Computed values

La4AsTe7 (P-4m2); HISS; density of states within about 0.4 eV of the Fermi level 0.138 states/eV per atom
Co4NiCu3 (R-3m); EAM (force field); bulk modulus 158 GPa